DFT results

LaYLu2O6 [R32] | HSE06@PBE | calculated band gap 5.86 eV
VPBr, sheet, in-plane strain: +1%, biaxial | HSE06 hybrid DFT (remark: doubtful: a missing or small moment may come from starting with too little spin, or none) | calculated band gap 0.00 eV
aluminum nitride, sheet | HSE06@PBE | calculated band gap 4.05 eV
YSc2InN4 [Cmme] | DFT (PBEsol) | calculated band gap 0.67 eV
chalcopyrite copper gallium disulfide | optB88-vdW | calculated band gap 0.47 eV; vs experimental value: band gap 2.43 eV (chalcopyrite, direct)
PbSiGe₂ [F4̄3m, no. 216] | DFT-LDA | calculated band gap 0.00 eV
ordered Ge₀.₅Si₂.₅N₄ [Pm, no. 6], -1.5% uniaxial deformation along [010] | HSE06@PBE | calculated band gap 5.54 eV
ordered Ge₀.₂Si₀.₈C [Cm, no. 8], +3% uniaxial deformation along [010], cell otherwise fixed | GFN1-xTB (tight binding) | calculated band gap 2.02 eV
Pd₂GeBi [Cm, no. 8], at 7.5 GPa | DFT (PBE) | calculated band gap 0.00 eV
ZrNbC2 [P-6m2] | AM05 | calculated band gap 0.00 eV
ordered Ca₀.₅Sr₀.₅SnO₃ [P4/mmm, no. 123] | PBE0@PBE | calculated band gap 4.03 eV
Ga₂InBP₄ [Pm, no. 6] | HSE06@PBE | calculated band gap 1.06 eV